{"formula": "formation of Zn(C2H4)(C2H5) and CH4 from Zn(C2H5)2 and CH3 via gas-phase abstraction", "xc": "CCSD(T)//ωB97X-D3(BJ)", "remark": "the same calculation in ωB97M-V missed its lab check on activation energies; its basis overbinds saddles with such heavy atoms, so the barrier is probably too low", "activation enthalpy at 298 K (from separated reactants, doublet path) [kJ/mol]": 44.9}
{"formula": "IrCl(CO)3 + H2O2 → Ir(OOH)(CO)3 + HCl (gas-phase protonolysis)", "xc": "PW6B95-D3(BJ)//ωB97X-D3(BJ)", "remark": "the same calculation in ωB97M-V missed its lab check on activation energies; the saddle lies below the separated products", "activation enthalpy at 298 K (from separated reactants, singlet path) [kJ/mol]": 57.9}
{"formula": "gas-phase reaction of IrCl(CO)3 with SiH2Cl2 giving the oxidative-addition product IrH(SiHCl2)Cl(CO)3", "xc": "PBE0-D3(BJ)//ωB97X-D3(BJ)", "remark": "the same calculation in ωB97M-V missed its lab check on activation energies", "activation enthalpy at 298 K (from separated reactants, singlet path) [kJ/mol]": 8.2}
{"formula": "the gas-phase ligand exchange GeH4 + Al(C2H5)3 → GeH3CH2CH3 + AlH(C2H5)2", "xc": "ωB97M-V//ωB97X-D3(BJ)", "remark": "not checked against measurements", "activation enthalpy at 298 K (from separated reactants, singlet path) [kJ/mol]": 104.5}